Computed values

PBEsol run on V₂CO (R-3m) (remark: without LO-TO splitting) finished: highest optical phonon frequency at Γ = 785 cm-1
PBEsol run on lanthanum sesquioxide (La₂O₃) (P6/mmm), neutral vacancy on the oxygen sublattice, under +2% of biaxial strain in the (0001) plane, 30-atom cell finished: average displacement of first-nearest-neighbor atoms away from the defect site = 0.115 angstrom, maximum host-atom displacement Δr_max = 0.120 angstrom
HSE03 run on α-caesium lead chloride finished: computed energy band gap = 2.74 eV
revPBE run on ordered Hf₀.₅Zr₀.₅N (P4/mmm), tungsten substitutional on zirconium, under -0.8% of biaxial strain in the (001) plane, 1 in 8 (remark: doubtful: it includes the strain energy of another functional's geometry) finished: energy of substitution = 3.63 eV
r2SCANh run on BaBiO₂Cl (Cmcm), (1 0 0) facet, 8.7 Å film finished: ionisation energy = 5.16 eV
PET-OMat-S (machine-learned potential) run on Hf₄PtCd (C2/m) finished: G_Hill = 46.31 GPa, Young's modulus E in the Hill approximation = 123.6 GPa, ν_H = 0.335, speed of sound (longitudinal, polycrystalline) = 3.685 km/s, polycrystalline shear wave velocity = 1.837 km/s, Debye temperature (elastic) = 223.8 K
PBE+D3 run on ordered GaSe₀.₅S₀.₅ (P3m1), isolated sheet, 1 layer (remark: doubtful) finished: EA = 3.59 eV
PET-MAD-S 1.6 (machine-learned potential) run on ScTaRu₂ (Fm-3m), (1 1 0) facet, 11.1 Å film finished: surface formation energy = 2.51 J/m2
PBE run on dicalcium germanide (Ca₂Ge) (I4/mmm), lanthanum substitutional on calcium, under +1.5% of biaxial strain in the (001) plane, 1 in 16 (remark: doubtful: the moment doesn't fit the electron count, so bands are partly filled on this k-mesh) finished: computed largest energy gap near the Fermi level = 0.467 eV, computed energy of the lowest unoccupied state relative to the highest occupied state = 0.000 eV
PBEsol run on AuAlGa (F-43m), (1 1 0) facet, 10.6 Å film finished: surface formation energy = 1.13 J/m2
PBEsol run on ordered Mg₀.₂₅Zn₀.₇₅O (P3m1), neutral oxygen self-interstitial, 32-atom cell, from the pure elements finished: formation enthalpy = 1.51 eV
PBEsol run on Sc2GaAl3N6 (Cm) finished: total (electronic + ionic) dielectric constant = 10.7